Computed values

At the r2SCAN meta-GGA level, CdMnS$_{2}$ [R3m] (remark: not the ground state) shows a largest spin moment on one atom of 4.309 μB.
At the rSCAN level, Cs$_{3}$CoBr$_{5}$ [I4/mcm] (+2% equibiaxial strain in (001)) shows a largest spin moment on one atom of 2.460 μB.
According to PBE+U, Rb5Fe3O6 [I-42d] has a largest spin moment on one atom of 4.120 μB.
According to DFT (PBE), MgNiF4 [Cmmm] has a largest spin moment on one atom of 1.663 μB.